bare RuAl(110), ordered monolayer of the alkyne C10H18 (R-C≡CH → RCC* + ½ H2, R = octyl), 5.32 molecules per nm², 2 per cell
functional: rev-vdW-DF2
remark: this kind of calculation missed its lab check; r2SCAN+rVV10's magnetism here may be an artefact; such changes were mostly too negative
ΔΦ: -1.31 eV

clean Ta(110), reaction F* + SiF3* → SiF4 (ligand's removal by a reducing agent's fragment; following SiF4 → SiF3* + F*; the grafted Si is bonded to three Ta of the surface), 1.23 nm² cell
functional: r2SCAN+rVV10
remark: not checked against measurements; a higher saddle may lie on the way; other bonds change too
energetic span δE, max(Ej − Ei) with state j after state i, desorption included: 2.32 eV

α-cristobalite SiO2(101) with a single-silanol density of 4.9 nm⁻², band of the rock of CH2 bonded to C and N (mixed with the rock of CH3 bonded to C; 2 modes per cell) at the reacting site after the step O-H* + SiMe3(NEt2) → O-SiMe2(NEt2)* + CH4, 1.6 nm² cell
functional: GGA-PBEsol
remark: not checked against measurements; the product may have lower forms; rough, from few k-points
IIR per cell (in-plane, x + y): 18 km/mol

clean (010)-oriented β-Ga2O3 slab, reaction GaCl3* + TMEDA(g) → GaCl3(TMEDA)* (TMEDA = tetramethylethylenediamine) at a top Ga atom (originally bonded to 3 O), 1.37 nm² cell
functional: r2SCAN+rVV10
remark: not checked against measurements; a state may be metastable; the surface is metastable, as it has a lower form
energy change on ligand uptake: -1.64 eV

Ga transport along the (10-12)/[1-210] symmetric tilt grain boundary in hexagonal close-packed Ru
functional: RPBE
remark: the same calculation in r2SCAN missed its lab check
energy of Ga in the substitutional position above its ground-state configuration there: 0.00 eV
relative stability of the Ga_Ru–V_Ru pair (energy above the most stable Ga state there): 1.20 eV
energy difference between the Ga interstitial or interstitialcy and the most stable state of Ga there: 3.52 eV

cubic zinc monosulfide, substitutional Nb on the Zn site
functional: r²SCAN
remark: the spin is unsure
no. of unpaired electrons for defect charge +3: 0.0
no. of unpaired electrons for defect charge +2: 1
no. of unpaired electrons for defect charge +1: 2
no. of unpaired electrons for defect charge 0: 3
on-site magnetic moment of Nb in the +2 charge state, integrated over the PAW sphere: 0.73 μB
on-site magnetic moment of Nb in the +1 charge state, integrated over the PAW sphere: 1.39 μB

indium zinc oxide (amorphous, 1 In per 2 Zn), O atom (bonded to 1 In and 3 Zn at 1.94 to 2.13 Å), defect-free, quenched sample 3
functional: LAK on r2SCAN geometries
remark: such values missed their lab check; a learned potential made the glass
¹⁷O quadrupolar coupling constant C_Q: -1.22 MHz

OsAl (Pm-3m), Mo on Al's site
functional: r²SCAN
remark: not checked against measurements
dissolution energy of Mo with elemental bulk Mo and Al as reference states: 0.39 eV

gaseous pyridine
functional: binary-encounter-Bethe (BEB) theory on G0W0 levels//ωB97X-D3(BJ)
remark: not checked against measurements
electron energy at the ionization cross section maximum: 75 eV

GaAs (gallium monoarsenide), Au interstitial, charge +1
functional: HSE
interatomic separation r(Au-As) for the 3 As atoms closest to Au: 2.54 Å
interatomic separation r(Au-Ga) for the 3 Ga atoms closest to Au: 2.54 Å

indium zinc oxide (amorphous, 1 In per 1 Zn), Zn atom (neighbours O at 1.90, 1.94, 2.03 and 2.18 Å; nearest metal In at 2.77 Å; 2.93 Å from the defect) at interstitial H (charge +1; as a hydroxyl; nearest metals Zn at 2.5 Å, Zn at 2.5 Å, Zn at 2.5 Å, In at 2.7 Å and In at 2.8 Å)
functional: LAK ΔSCF on r2SCAN geometries
remark: not checked against measurements; a learned potential made the glass; includes a lasting rearrangement of the glass; without the cell's charged background, about 0.2 eV higher per unit of positive charge
core-electron binding energy shift ΔCEBE of Zn 2p from the Zn mean in the defect-free film: 0.86 eV

4H-SiC (P63mc), N on C's site next to O on C's site, on the hexagonal site of C and the quasi-cubic site of C, net spin 1 μB at charge 0 and 0 μB at charge -1, in a metastable form at charge 0
functional: HISS
remark: one charge is never the lowest (negative U); it has rearranged away from the named sites; one vibration describes it poorly; such barriers missed their lab check, and real ones can be far lower
classical electron-capture energy barrier from the crossing of the configuration-coordinate curves, initial charge 0: 0.17 eV